{"formula": "tetragonal AgInCl₄", "sg": "I-4", "case": "same cell size and shape as NaInCl₄", "xc": "DSH", "calculated band gap [eV]": 5.87}
{"formula": "orthorhombic Zr₂Zn₃Si", "sg": "Pmm2", "case": "same cell size and shape as Zr₂Zn₃Ga", "xc": "HSE12s", "calculated band gap [eV]": 0.00}
{"formula": "SnWSe2Te2", "sg": "P3m1", "xc": "HISS", "calculated band gap [eV]": 0.00}
{"formula": "ScAlSi", "sg": "I4/mmm", "xc": "SG4", "calculated band gap [eV]": 0.00}
{"formula": "hexagonal Ru₃Sb", "sg": "P6₃/mmc", "xc": "r2SCAN meta-GGA", "calculated band gap [eV]": 0.00}
{"formula": "hexagonal NbPtSi", "sg": "P6₃mc", "xc": "HSE12", "calculated band gap [eV]": 0.00}
{"formula": "tetragonal Cs₂HgSnSe₄", "sg": "I-4", "xc": "DD-r²SCANH", "calculated band gap [eV]": 2.25}
{"formula": "triclinic RbSeO₄", "sg": "P-1", "xc": "HSE06 hybrid DFT", "calculated band gap [eV]": 5.74}
{"formula": "triclinic Ca₃At₂I₄", "sg": "P-1", "xc": "HSE06+D3", "calculated band gap [eV]": 4.53}
{"formula": "rhombohedral ordered Ge₀.₃Si₀.₇", "sg": "R3m", "case": "+1.5% biaxial strain parallel to (0001)", "xc": "HSE06 hybrid DFT", "calculated band gap [eV]": 0.99, "experiment": "Ge0.3Si0.7 (alloy, amorphous): optical gap = 1.5 eV (film, hydrogenated (a-SiGe:H), Tauc plot)"}
{"formula": "rhombohedral IrNiSi₄", "sg": "R-3m", "xc": "r2SCAN meta-GGA", "calculated band gap [eV]": 0.00}
{"formula": "orthorhombic Cd₂Zn₃S₂Se₃", "sg": "Imm2", "case": "biaxially strained by +1.5% in the (001) plane, cell otherwise fixed", "xc": "HSE06 hybrid DFT", "calculated band gap [eV]": 1.94}
{"formula": "Al", "case": "ε_[111] = -2.4%, uniaxial", "xc": "HSE06 hybrid DFT", "calculated band gap [eV]": 0.00, "experiment": "unstrained Al (Fm-3m): band gap = 0 eV (a metal, no gap)"}
{"formula": "zinc-blende ZnSe", "sg": "F-43m", "case": "+3% uniaxial strain along [110]", "xc": "HSE06 hybrid DFT", "calculated band gap [eV]": 2.30, "experiment": "unstrained ZnSe (F-43m): band gap = 2.82 eV"}
{"formula": "V2MoMn", "sg": "P4/mmm", "xc": "HISS", "calculated band gap [eV]": 0.00}
{"formula": "trigonal Hf₂CN₄", "sg": "P-3m1", "case": "ε_[0001] = +1%, uniaxial", "xc": "DD-PBE0", "calculated band gap [eV]": 3.55}
{"formula": "monoclinic Al₂In₂PAsSb₂", "sg": "Cm", "case": "ε_[100] = -0.5%, uniaxial", "xc": "PBEsol+D3(BJ)", "calculated band gap [eV]": 0.00}
{"formula": "SnGe2SeTe2", "sg": "P3m1", "xc": "r²SCAN+rVV10", "calculated band gap [eV]": 0.55}
{"formula": "TaNbMo2C3", "sg": "R3m", "xc": "DFT (PBEsol)", "calculated band gap [eV]": 0.00}
{"formula": "tetragonal InGa₂AlSb₄", "sg": "P-42m", "case": "+2% biaxial strain parallel to (001)", "xc": "v2-sregTM", "calculated band gap [eV]": 0.15}
{"formula": "rhombohedral LaNiCuGa", "sg": "R3m", "xc": "HSE06 hybrid DFT", "calculated band gap [eV]": 0.00}
{"formula": "AuGeAs2", "sg": "C2/m", "case": "+1% biaxial strain in the (100) plane", "xc": "HSE06 hybrid DFT", "calculated band gap [eV]": 0.00}
{"formula": "trigonal SnPbS₄", "sg": "P3m1", "case": "superlattice, 2/2 stacking", "xc": "HSE06+D3(BJ)", "calculated band gap [eV]": 1.16}
{"formula": "tetragonal CaRu₂Zn₂B", "sg": "P4/mmm", "xc": "HSE06 hybrid DFT", "calculated band gap [eV]": 0.00}